Crystal  System  Theory  Remark  Smallest of the three pseudocubic lattice parameters [Å]  Pseudocubic lattice parameter bpc, with apc ≤ bpc ≤ cpc [Å]  Longest cell edge in the pseudocubic setting [Å]
(Y, Ga)-codoped Hf₀.₅Zr₀.₅O₂ in the antipolar Pbca structure (6.25% and 6.25% cation substitution, respectively, with compensating vacancies at 3.12% of O sites)  fully relaxed, single Hf₁₄Zr₁₄Y₂Ga₂O₆₂ SQS  r2SCAN  not checked against measurements  5.042  5.105  5.244
P42/nmc-phase Hf₀.₅Zr₀.₅O₂ with 1.56% O-site vacancies left uncompensated  epitaxially strained to the (001) plane of the polar phase at 0% biaxial strain, in its own lowest-energy orientation, single Hf₁₆Zr₁₆O₆₃ SQS  r2SCAN+rVV10  not checked against measurements  5.040  5.058  5.249
Lu-doped m-Hf₀.₅Zr₀.₅O₂ (P21/c), 6.25 cat% Lu, with 1.56% compensating O vacancies  epitaxially strained to the (111) plane of the polar phase at 0% biaxial strain, in its own lowest-energy orientation, single Hf₁₅Zr₁₅Lu₂O₆₃ SQS  r2SCAN  not checked against measurements; the monoclinic phase is strongly distorted  5.095  5.206  5.412
tetragonal (P42/nmc) HfO2 with Ce on 3.12% of the cation sites  stress-free, one quasi-random Hf31CeO64 cell  HSE06  not checked against measurements  5.069  5.069  5.196
tetragonal (P42/nmc) Hf0.5Zr0.5O2 with Sr on 3.12% of the cation sites and compensating vacancies on 1.56% of the O sites  clamped to the polar phase's (111) plane at -1% biaxial strain, in its own lowest orientation, one quasi-random Zr16Hf15SrO63 cell  PBEsol  not checked against measurements; the tetragonal cell is distorted, and is tetragonal only on average  5.094  5.103  5.149
antipolar Pbca Hf₀.₅Zr₀.₅O₂ co-doped with 3.12% Ta on the cation sublattice and 1.56% N on the anion sublattice  fully relaxed, single Zr₁₆Hf₁₅TaO₆₃N SQS  r2SCAN+rVV10  not checked against measurements  5.009  5.065  5.236
Ti-doped m-Hf₀.₅Zr₀.₅O₂ (P21/c), 6.25 cat% Ti  epitaxially strained to the (001) plane of the polar phase at +3% biaxial strain, in its own lowest-energy orientation, single Hf₁₅Zr₁₅Ti₂O₆₄ SQS  PBEsol  not checked against measurements  5.072  5.164  5.391
antipolar o-ZrO₂ (Pbca) with 6.25% Bi cation substitution compensated by 1.56% vacancies on the O sublattice  fully relaxed, single Zr₃₀Bi₂O₆₃ SQS  r2SCAN  not checked against measurements  5.060  5.134  5.297
monoclinic (P21/c) ZrO2 with Ca on 3.12% of the cation sites and compensating vacancies on 1.56% of the O sites  clamped to the polar phase's (001) plane at -3% biaxial strain, in its own lowest orientation, one quasi-random Zr31CaO63 cell  PBEsol  not checked against measurements  4.903  5.101  5.427
tetragonal (P42/nmc) ZrO2 with Ge on 12.5% of the cation sites, with the dopants filling adjacent cation planes in turn, normal to the polar phase's c axis  stress-free, Zr28Ge4O64 cell  PBEsol  not checked against measurements  5.019  5.061  5.177
monoclinic (P21/c) Hf0.5Zr0.5O2 with Ca on 6.25% of the cation sites and compensating vacancies on 3.12% of the O sites  clamped to the polar phase's (111) plane at 0% biaxial strain, in its own lowest orientation, one quasi-random Hf15Zr15Ca2O62 cell  PBEsol  not checked against measurements; the monoclinic phase is strongly distorted  5.089  5.173  5.390
Pca2₁ Hf₀.₅Zr₀.₅O₂  epitaxially strained to the (111) plane of the polar phase at +2% biaxial strain, in its own lowest-energy orientation, single Hf₁₆Zr₁₆O₆₄ SQS  LDA  not checked against measurements  5.038  5.046  5.243
tetragonal-phase HfO₂ with space group P42/nmc  coherent with the (101) plane of the polar phase at -2% biaxial strain, in its own most stable orientation  r2SCAN  not checked against measurements  4.929  5.089  5.227
monoclinic (P21/c) ZrO2 with Ce on 9.38% of the cation sites  stress-free, one quasi-random Zr29Ce3O64 cell  HSE06  not checked against measurements  5.193  5.214  5.370
tetragonal (P42/nmc) ZrO₂:Ba with Ba at a cation-site fraction of 3.12% and compensating V_O at an O-site fraction of 1.56%  fully relaxed, single Zr₃₁BaO₆₃ SQS  r2SCAN  not checked against measurements  5.119  5.120  5.244
3.12 cat.% Al + 3.12 cat.% Sc co-doped tetragonal ZrO₂ (P42/nmc) with compensating O vacancies on 1.56% of O sites  fully relaxed, single Zr₃₀AlScO₆₃ SQS  r2SCAN+rVV10  not checked against measurements  5.073  5.073  5.174
Sn-doped m-HfO₂ (P21/c), 37.5 cat% Sn  fully relaxed, single Hf₂₀Sn₁₂O₆₄ SQS  LDA  not checked against measurements; the monoclinic phase is strongly distorted  5.026  5.087  5.360
Gd-doped m-Hf₀.₅Zr₀.₅O₂ (P21/c), 6.25 cat% Gd, with 1.56% compensating O vacancies  epitaxially strained to the (001) plane of the polar phase at -1% biaxial strain, in its own lowest-energy orientation, single Hf₁₅Zr₁₅Gd₂O₆₃ SQS  r2SCAN+rVV10  not checked against measurements  5.007  5.216  5.344
tetragonal (P42/nmc) HfO2 with In on 6.25% of the cation sites and Nb on 6.25% of the cation sites  stress-free, one quasi-random Hf28In2Nb2O64 cell  PBEsol  not checked against measurements; the tetragonal cell is distorted, and is tetragonal only on average  5.061  5.065  5.194
Ag-doped m-ZrO₂ (P21/c), 6.25 cat% Ag, with 4.69% compensating O vacancies  fully relaxed, single Zr₃₀Ag₂O₆₁ SQS  HSE06  not checked against measurements  5.156  5.200  5.335
Ce-doped m-HfO₂ (P21/c), 6.25 cat% Ce  epitaxially strained to the (001) plane of the polar phase at -2% biaxial strain, in its own lowest-energy orientation, single Hf₃₀Ce₂O₆₄ SQS  LDA  not checked against measurements  4.906  5.096  5.324
HfO₂ in the tetragonal P42/nmc phase with 6.25% gadolinium and 6.25% niobium substitution on the cation sublattice  fully relaxed, single Hf₂₈Gd₂Nb₂O₆₄ SQS  LDA  not checked against measurements; the tetragonal cell is distorted, and is tetragonal only on average  5.016  5.040  5.103
Y-doped m-ZrO₂ (P21/c), 12.5 cat% Y, with 3.12% compensating O vacancies  fully relaxed, single Zr₂₈Y₄O₆₂ SQS  HSE06  not checked against measurements  5.192  5.219  5.343
tetragonal (P42/nmc) ZrO₂:Gd with Gd at a cation-site fraction of 18.8% and compensating V_O at an O-site fraction of 4.69%  fully relaxed, single Zr₂₆Gd₆O₆₁ SQS  HSE06  not checked against measurements; the tetragonal cell is distorted, and is tetragonal only on average; nearer to cubic than to tetragonal  5.158  5.165  5.167